Calculated properties

| crystal | symmetry | theory | remark | ΔH_mix relative to BeHg3S4 (P-43m) and MgHg3S4 (P-43m) [meV atom⁻¹] |
|---|---|---|---|---|
| cubic MgBeHg6S8 | #216 | AM05 | doubtful: it includes the strain energy of another functional's geometry | 16.79 |